* amorphous In-Ga-Zn oxide (In:Ga:Zn = 3:1:1), In atom (bonded to 5 O; to 6 O without the defect; 2.99 Å from the defect) at interstitial H (charge -1; as a hydroxyl; nearest metals Ga at 2.3 Å, In at 2.5 Å, In at 2.5 Å, In at 2.8 Å and Ga at 2.9 Å): DFT-r2SCAN (remark: not checked against measurements; a learned potential made the glass; it may ionize in a larger cell; metals trap two of the electrons, and in HSE06 such forms are almost never as stable as charge +1; includes a lasting rearrangement of the glass; without the cell's charged background, about 0.2 eV higher per unit of positive charge; with the core hole its sign may differ) In 1s BE shift (initial state only) vs. mean In BE of the defect-free film -0.08 eV, initial-state contribution to the In 1s binding energy shift, referenced to the same atom with no defect present -0.14 eV
* amorphous In-Ga-Zn-O (In:Ga:Zn = 5:1:3), In atom (bonded to 6 O; 3.51 Å from the defect) at an O vacancy holding one H (charge +1; as H on metal; the missing O was bonded to 3 In and 1 Zn; nearest metals In at 2.0 Å, In at 2.2 Å, Zn at 2.2 Å, In at 2.7 Å and In at 3.5 Å): DFT-r2SCAN (remark: not checked against measurements; a learned potential made the glass; without the cell's charged background, about 0.2 eV higher per unit of positive charge; with the core hole its sign may differ) In 1s BE shift (initial state only) vs. mean In BE of the defect-free film -0.05 eV, initial-state contribution to the In 1s binding energy shift, referenced to the same atom with no defect present -0.02 eV
* InGaZnO4 quenched into the amorphous state at 270 K ps⁻¹, In atom (bonded to 5 O; to 6 O without the defect; 2.36 Å from the defect) at an O vacancy (charge 0; the missing O was bonded to 1 In, 1 Ga and 1 Zn; nearest metals Zn at 1.3 Å, Ga at 2.0 Å, In at 2.4 Å, Ga at 3.2 Å and Ga at 3.5 Å): DFT-r2SCAN (remark: not checked against measurements; a learned potential made the glass; with the core hole its sign may differ) In 1s BE shift (initial state only) vs. mean In BE of the defect-free film 0.27 eV, initial-state contribution to the In 1s binding energy shift, referenced to the same atom with no defect present 0.45 eV
* a-InZnO (In:Zn = 1:3), In atom (bonded to 5 O and 1 H; to 6 O without the defect; 2.08 Å from the defect) at an O vacancy holding two H (charge 0; as two H on metals; the missing O was bonded to 3 In and 1 Zn; nearest metals In at 2.1 Å, Zn at 2.1 Å, In at 2.2 Å, In at 2.6 Å and Zn at 2.9 Å): DFT-r2SCAN (remark: not checked against measurements; a learned potential made the glass; with the core hole its sign may differ) In 1s BE shift (initial state only) vs. mean In BE of the defect-free film 0.25 eV, initial-state contribution to the In 1s binding energy shift, referenced to the same atom with no defect present 0.19 eV